DFT results

Crystal	Space group	Functional	Result
BaGe4O9	P321	r2SCAN meta-GGA	average frequency weighted by the Ba partial VDOS 89 1/cm; average frequency weighted by the Ge partial VDOS 294 1/cm; average frequency weighted by the O partial VDOS 490 1/cm
titanium borate	C2/c, no. 15	r2SCAN+U	average frequency weighted by the Ti partial VDOS 283 1/cm; average frequency weighted by the B partial VDOS 888 1/cm; average frequency weighted by the O partial VDOS 513 1/cm
barylite (BaBe₂Si₂O₇)	Pnma, no. 62	r2SCAN meta-GGA	average frequency weighted by the Ba partial VDOS 86 1/cm; average frequency weighted by the Be partial VDOS 674 1/cm; average frequency weighted by the Si partial VDOS 600 1/cm; average frequency weighted by the O partial VDOS 524 1/cm
AgRhF6	P21/c	r2SCAN meta-GGA	average frequency weighted by the Ag partial VDOS 126 1/cm; average frequency weighted by the Rh partial VDOS 273 1/cm; average frequency weighted by the F partial VDOS 304 1/cm